First-principles data

the reactant complex of the gas-phase protolysis MoCp2Cl2 + HI → MoCpCl2I + CpH (singlet spin state) was studied in ωB97X-D3(BJ), where its Mo-C distance (bond that the reaction breaks) equals 2.25 Å, its Mo-C Mayer bond order (bond that the reaction breaks) equals 2.57, its H-I distance (bond that the reaction breaks) equals 1.66 Å, its H-I Mayer bond order (bond that the reaction breaks) equals 0.84, its Mo-I distance (bond that the reaction forms) equals 4.54 Å and its Mo-I Mayer bond order (bond that the reaction forms) equals 0.02.

Within ωB97X-D3(BJ), the gas-phase protolysis MoHCp(CO)3 + HCOOH → MoH(HCOO)(CO)3 + CpH is found to have a Mo-C distance (reacting bond in the first reactant) of 2.31 Å, a Mo-C Mayer bond order (reacting bond in the first reactant) of 1.96, a Hirshfeld charge on the Mo in the first reactant of 0.30 e, a H-O distance (reacting bond in the second reactant) of 0.97 Å and a H-O Mayer bond order (reacting bond in the second reactant) of 0.95.